First-principles data

Compound, Symmetry, System, Functional, Remark, Result
monoclinic HfO2, P21/c, "Nb on Hf's site next to Sc on Hf's site, charge -1, spin 1/2, about C1 symmetry, nucleus: O with 1 Nb at 1.96 Å, 1 Hf at 2.10 Å and 1 Sc at 2.10 Å, 1.96 Å from the atom with the most spin", HSE06 hybrid DFT, -, isotropic ¹⁷O hyperfine coupling a 4.07 MHz; axial ¹⁷O hyperfine coupling b (A∥ = a + 2b) -4.68 MHz; quadrupole coupling eQVzz/h of ¹⁷O 1.68 MHz; field-gradient asymmetry η 0.41; net spin on the atom (in its Voronoi cell) 0.028 electrons; net s spin on the atom (in its PAW sphere) -0.001 electrons
θ-Al2O3, C2/m, "Mg on Al's site, charge 0, spin 1/2, on the Al site with 6 O at a mean 1.93 Å, about C1 symmetry, nucleus: O with 3 Al at 1.77 to 1.89 Å, 3.08 Å from the atom with the most spin", HSE06 hybrid DFT, "HSE06, which gave the structure, may spread the hole too far", isotropic ¹⁷O hyperfine coupling a -2.80 MHz; axial ¹⁷O hyperfine coupling b (A∥ = a + 2b) -3.69 MHz; quadrupole coupling eQVzz/h of ¹⁷O 2.72 MHz; field-gradient asymmetry η 0.28; net spin on the atom (in its Voronoi cell) 0.019 electrons; net s spin on the atom (in its PAW sphere) 0.001 electrons
monoclinic ZrO2, P21/c, "Ca on Zr's site next to Cl on O's site, charge -2, spin 1/2, on the O site with 3 Zr at a mean 2.09 Å, about C1 symmetry, nucleus: O with 4 Zr at 2.13 to 2.23 Å, 2.16 Å from the atom with the most spin", PBEsol on HSE06 geometries, -, isotropic ¹⁷O hyperfine coupling a 1.00 MHz; axial ¹⁷O hyperfine coupling b (A∥ = a + 2b) -2.47 MHz; quadrupole coupling eQVzz/h of ¹⁷O -0.92 MHz; net spin on the atom (in its Voronoi cell) 0.035 electrons